Within RPBE, the (0001) surface of LiZrTiTaC2S2 (space group R3m) is found to have a RPBE adsorption energy of H2O of -0.56 eV. an ordered NiGe0.25Si0.75(012) slab (space group P21/m) (slab: large) was studied in RPBE, where its RPBE adsorption energy of H2O equals -0.18 eV, its RPBE adsorption energy of NH3 equals -0.71 eV and its difference in adsorption energies ΔΔE_ads(H2O − NH3) at the RPBE level equals 0.53 eV. Within RPBE, a FNi2O11Re3Ru(010) slab (space group Amm2) is found to have a RPBE adsorption energy of H2O of -0.91 eV.